Formula, Space group, System, Method, Remark, Result
3C-SiC (F-43m) with Al on 3.12% of the Si sites (1.5×10²¹ cm⁻³), -, "periodic array of neutral dopants, at the undoped r2SCAN lattice, no spin-orbit coupling", DFT (r2SCAN), the same calculation in HSE06 missed its lab check, hole optical mass from rigid-band filling of the pure host to the same carrier concentration 0.711 m₀; unscreened plasma energy of the undoped host in the rigid-band approximation at the same hole concentration 1.71 eV
amorphous ternary oxide containing gallium and zinc in a mole ratio of 5 to 1, -, "O atom (bonded to 2 Ga and 1 Zn; 3.95 Å from the defect) at interstitial H (charge +1; as a hydroxyl; nearest metals Ga at 2.5 Å, Ga at 2.5 Å, Zn at 2.5 Å, Zn at 2.5 Å and Ga at 2.6 Å)", DFT (r2SCAN), such values missed their lab check; a learned potential made the glass; includes a lasting rearrangement of the glass, ¹⁷O QCC (C_Q) 5.39 MHz; ηQ 0.39
amorphous SiO2 with 4.1 OH per nm², -, "reaction [C2H3O2]* + Ru(EtCp)(dmpd) → dmpd* + [C2H3O2]Ru(EtCp) (Ru(EtCp)(dmpd) = (2,4-dimethylpentadienyl)(ethylcyclopentadienyl)ruthenium) at a full inhibitor layer of acetic acid (bound by AcOH + OH* → C2H3O2* + H2O; 3.4 per nm²), less one molecule per cell,, 1.45 nm² cell, gas at 10 Pa", transition-state theory on HSE06-D3(BJ)//r2SCAN+rVV10, "not checked against measurements; a higher saddle may lie on the way; from a constrained structure, not a true saddle; one patch of a glass that a learned potential made; the slab has a lower form; with estimated vibrations", "log k (base 10, k in s⁻¹) for the surface reaction from the adsorbed state at 250 °C -29.9"
ZnGaInO₄, P2/m, "Zn-on-In antisite, Ga and Zn ordered in rows, charge 0, spin 1/2, on the In site with 6 O at a mean 2.19 Å, about C2h symmetry, nucleus: In with 6 O at 2.16 to 2.23 Å, 2.18 Å from the atom with the most spin, mean of 2 alike", PBEsol on HSE06 geometries, -, ¹¹⁵In nuclear quadrupole coupling constant 184 MHz; N↑ − N↓ in the atom's Voronoi cell -0.002 electrons
"clean W(110) vs. a-Si₃N₄, σ(NH₂) = 4.3 nm⁻², σ(NH) = 4.3 nm⁻²", -, "initial uptake of dicarbonyl(methylcyclopentadienyl)(nitrosyl)molybdenum after the inhibitor (dimethylamino)trimethylsilane (100 Pa; a layer with a one-molecule gap in each cell wherever it stays), precursor at 10 Pa", transition-state theory on rev-vdW-DF2//r2SCAN+rVV10 (no better than guessing on published processes), "this method missed its lab check on sticking probabilities; first steps on ideal surfaces, not a film's selectivity; one patch of a glass that a learned potential made; the slab has a lower form; this approach missed its lab check on selectivity; uptake on W(110) may be too high", log10 of the uptake rate ratio of W(110) to Si₃N₄ at 150 °C 12.9; log10 of the uptake rate ratio of W(110) to Si₃N₄ at 250 °C 11.5; log10 of the uptake rate ratio of W(110) to Si₃N₄ at 350 °C 10.5
missing O atom near the interface of SiO₂ with 4H-SiC(112̄0), -, "4.0 Å into the amorphous SiO2 from interface 2, at a site bonded to 2 Si", hybrid DFT (HSE06), one site in one model; a metastable level; not converged with the cell's size; this method missed its lab check, position of the +2/+1 charge transition level relative to the valence-band maximum of 4H-SiC 1.14 eV; +2/+1 ionization level below the CBM of 4H-SiC 1.99 eV; (+2/+1) charge transition level above the VBM of amorphous SiO₂ 3.34 eV; E_CBM(a-SiO₂) − ε(+2/+1) 4.14 eV; position of the +1/0 charge transition level relative to the valence-band maximum of 4H-SiC 0.36 eV; +1/0 ionization level below the CBM of 4H-SiC 2.78 eV
"Ta(NMe2)5 adsorbed on hydroxylated monoclinic ZrO2(-111), with 4.5 bridging OH per nm²", -, "coverage 0.75 per nm², intact", r2SCAN+rVV10, "at best metastable, as a reacted form is lower in r2SCAN+rVV10; a bond of the surface opens", Bader net charge on the adsorbed molecule or its fragments 0.00 e; vacuum energy level shift on adsorption 0.20 eV
the gas-phase reaction SiCl3(Me-amd) → SiCl2(Me-amd) + Cl, -, "Me-amd: N,N'-dimethylacetamidinato", a collision-limit estimate on PBE0-D3(BJ), not checked against measurements, log₁₀ of the upper-bound high-pressure-limit rate coefficient in s⁻¹ at 200 °C -30.6; log₁₀ of the upper-bound high-pressure-limit rate coefficient in s⁻¹ at 300 °C -22.2; log₁₀ of the upper-bound high-pressure-limit rate coefficient in s⁻¹ at 400 °C -16.3
Al3Nb, I4/mmm, "Mg on Nb's site, D022 structure", DFT (r2SCAN), -, Ω_rel (supercell size: 256 sites) 5.5 Å^3; separation between the defect atom and its nearest Al neighbour 2.76 Å; Bader charge of the Mg defect atom 1.58 e
wurtzite BeO, P63mc, "interstitial H, with the pure elements as reservoirs", hybrid DFT (HSE06), not checked against measurements, midgap formation energy 2.74 eV; preferred defect charge q with the electron chemical potential at mid-gap 1 e; energy of formation for net charge +1 with the electron chemical potential at the VBM -2.04 eV; energy of formation for net charge -1 with the electron chemical potential at the VBM 8.96 eV
bare W(110), -, "ordered monolayer of the phosphonic acid C12H27O3P (R-PO(OH)2 → RPO3* + H2, R = dodecyl), 4.04 molecules per nm², 2 per cell", optB88-vdW on rev-vdW-DF2 geometries, not checked against measurements, reaction energy per molecule relative to the uncoated surface and gas-phase molecules (negative = favorable) -4.83 eV
OH-terminated amorphous Ta₂O₅ (4.7 OH nm⁻²), -, "reaction C2H3O2* + H2O → AcOH + OH* at a full inhibitor layer of acetic acid (bound by AcOH + OH* → C2H3O2* + H2O; 3.9 per nm²), 1.27 nm² cell", optB88-vdW//r2SCAN+rVV10, r2SCAN+rVV10 missed its lab check on layers' densities and losses; one patch of a glass that a learned potential made; the reference surface relaxed to a lower form; the slab has a lower form, "apparent activation energy relative to the separated reactants -0.91 eV; final-state energy with products adsorbed, relative to reactants at infinite separation -0.92 eV; energy of the separated products relative to the separated reactants 0.54 eV; product desorption energy 1.46 eV"